{"formula": "TlCaTmBr6", "sg": "No. 163", "xc": "r2SCAN+rVV10", "density of states effective mass for electrons [mₑ]": 2.5, "electron effective density of states (Nc) at room temperature [cm⁻³]": 1e+20, "E_CB2 − E_CB1 [eV]": 0.00, "mh* [mₑ]": 0.80, "DOS effective mass m*_DOS (holes) [mₑ]": 0.76, "effective DOS Nv (T = 300 K) [cm⁻³]": 1.7e+19}